Simulation summary

According to BEEF-vdW on rev-vdW-DF2 geometries, an ordered monolayer of the amine C4H11N (R-NH2 → RNH2*, R = butyl) on bare (110) surface of RuO₂ (surface density 2.55 molecules per nm², 1 in each cell) (remark: not checked against measurements; r2SCAN+rVV10's magnetism here may be an artefact) has a bare-substrate work function of 5.78 eV. According to rev-vdW-DF2, an ordered monolayer of the carboxylic acid C19H38O2 (R-COOH → RCOO* + ½ H2, R = octadecyl) on bare Cu(110) (5.58 molecules per nm², 1 per cell) (remark: not checked against measurements) has a bare-substrate work function of 4.72 eV.